{"compound": "In-Zn-O in the amorphous phase (In:Zn at. ratio 1:5)", "system": "In atom (bonded to 5 O; 3.65 Å from the defect) at an O vacancy holding one H (charge +1; as H on metal; the missing O was bonded to 2 In and 2 Zn; nearest metals Zn at 1.9 Å, In at 2.2 Å, In at 2.4 Å, Zn at 2.7 Å and Zn at 3.6 Å)", "method": "r2SCAN", "remark": "such values missed their lab check, which had only other elements; a learned potential made the glass", "¹¹⁵In C_Q [MHz]": 324, "electric field gradient asymmetry parameter": 0.65}
{"compound": "aqueous cleavage of the Si-O bond of Si(OH)2-O in the ring Si(OH)2O(SiH2O)4 (a cluster model of SiO2) by F⁻ with NH4⁺", "system": "explicit solvation by 3 extra waters, 1 molar etchant in preassociated form, associative channel", "method": "LC-ωPBE-D3(BJ)/SMD//B3LYP-D4", "remark": "this method missed its lab check; the change with temperature is unreliable", "per-bond log10 TST rate (rate in s⁻¹) for 1 M preassociated etchant at T = 80 °C": 1.8}
{"compound": "O-deficient site (V_O) with 2 F added, close to the a-HfO2/a-InGaZnO4 interface", "system": "2.0 Å deep in a-InGaZnO4, measured from interface 2", "method": "TASK", "remark": "one site in one model; the glass itself may hold the carrier; the defect moves or rebonds away from this site; involves a charge at which the stack's own anions bond to each other; the same calculation in HSE06 missed its lab check", "ε(+2/0) − E_VBM, a-InGaZnO4 [eV]": 0.91}
{"compound": "cubic GaAs", "system": "Si_As–Va_As, net magnetization 1 μB (q = -1), 0 μB (q = -2), metastable geometry for q = -1", "method": "r2SCAN", "remark": "one charge is never the lowest (negative U); the pair isn't bound at some charges; such energies were too low in their lab check", "vertical optical ionization energy, electron to the conduction band, initial charge state -2 [eV]": 0.63, "vertical emission energy for radiative capture of a hole by the defect in charge state -2 [eV]": 0.33}
{"compound": "adsorbate-free Pt(111) surface", "system": "ordered monolayer of the carboxylic acid C13H26O2 (R-COOH → RCOO* + ½ H2, R = dodecyl), coverage 4.28 molecules nm⁻², 2 per surface cell", "method": "rev-vdW-DF2", "remark": "not checked against measurements", "energy of reaction per attached molecule starting from the unfunctionalised substrate and the gas (negative if downhill) [eV]": -1.23, "monolayer formation energy per unit area from the uncoated surface and the gas (negative if favourable) [eV/nm²]": -5.3, "work function of the surface without the monolayer [eV]": 5.99}
{"compound": "HfZrO4", "space_group": "Pc", "system": "C on O's site next to Sc on Hf's site, polar orthorhombic phase, Hf and Zr in alternate (001) planes, charge +2, spin 1/2, on the O site with 1 Hf and 2 Zr at a mean 2.11 Å, about C1 symmetry, nucleus: O with 2 Zr at 2.12 to 2.26 Å, 1 Sc at 2.15 Å and 1 Hf at 2.20 Å, 2.68 Å from the atom with the most spin", "method": "r2SCAN on HSE06 geometries", "remark": "in a test radical the isotropic part was over 25% off the all-electron value", "isotropic hyperfine parameter a for ¹⁷O [MHz]": -10.8, "A_dip(¹⁷O) (A∥ = A_iso + 2A_dip) [MHz]": -2.56}
{"compound": "corundum (Al2O3)", "system": "C_Al–Hf_Al, charge +1, spin 1/2, about C3 symmetry, nucleus: Hf with 6 O at 1.99 to 2.08 Å, part of the defect, 3.09 Å from the atom with the most spin", "method": "HSE06", "remark": "this charge is never the stable one; the isotropic part lacks core polarization", "smallest-magnitude principal value of the ¹⁷⁷Hf hyperfine tensor [MHz]": -5.21, "¹⁷⁷Hf HFC principal value A_ii (second largest in magnitude) [MHz]": -5.60, "¹⁷⁷Hf A-tensor eigenvalue of largest magnitude [MHz]": -5.60}
{"compound": "In-Ga-O in the amorphous phase (In:Ga at. ratio 3:1)", "system": "O atom (bonded to 2 In and 1 Ga at 1.90 to 2.29 Å), defect-free quenched configuration #6", "method": "r2SCAN", "remark": "such values missed their lab check; a learned potential made the glass", "¹⁷O quadrupole coupling constant (C_Q) [MHz]": 4.72, "electric field gradient asymmetry parameter": 0.69}
{"compound": "amorphous In-Ga-Zn oxide (In:Ga:Zn = 1:3:6)", "system": "Ga atom (bonded to 4 O; 3.80 Å from the defect) at interstitial H (charge -1; as H on metal; nearest metals Zn at 1.6 Å, Zn at 1.8 Å, Zn at 2.6 Å, Ga at 2.9 Å and Ga at 3.4 Å)", "method": "LAK on r2SCAN geometries", "remark": "such values missed their lab check; a learned potential made the glass; usually not the lowest form at this charge; includes a lasting rearrangement of the glass", "⁷¹Ga quadrupolar coupling constant C_Q [MHz]": 13.8}
{"compound": "In-Zn-O in the amorphous phase (In:Zn at. ratio 2:1)", "system": "O atom (neighbours Zn at 1.95 Å (which has 4 O), In at 2.10 Å (5 O), In at 2.16 Å (6 O), In at 2.28 Å (6 O)), defect-free quenched configuration #3", "method": "r2SCAN ΔSCF", "remark": "not checked against measurements; a learned potential made the glass", "O 1s binding energy relative to the average for oxygen in the defect-free film [eV]": 0.33}
{"compound": "tetragonal BaTiO3", "system": "point defect Si_O, Wyckoff 1b site, 2-fold coordinated by Ti, mean neighbour distance 2.05 Å", "method": "r2SCAN", "remark": "the perfect host is probably unstable at 0 K", "nearest-neighbor Si-O distance (charge state +6) [Å]": 1.63, "Si displacement from the ideal lattice site, charge state +6 [Å]": 1.70}
{"compound": "amorphous InGaZnO4 with 6.9 OH per nm²", "system": "surface Ga atom (bonded to 4 O; 4.7 Å below the adsorbate-free surface's top heavy atom) beside the adsorbed product of the step O-Sn(OMe)3* + H2O → O-Sn(OH)(OMe)2* + MeOH (earlier: Sn(OMe)4 monomer binds at O-H and loses OMe as MeOH), coverage 0.86 per nm²", "method": "r2SCAN ΔSCF on r2SCAN+rVV10 geometries", "remark": "its lab check passed, but had no case like this; one small patch, and a learned potential made the glass; the surface is metastable, as it has a lower form; the product may have lower forms", "Ga 2p3/2 binding energy shift relative to the substrate peak [eV]": -0.05, "Ga 2p3/2 core-level shift excluding final-state screening, relative to the same line of the substrate [eV]": -0.15, "Ga 2p3/2 core-level shift from the substrate line (final-state part only) [eV]": 0.10}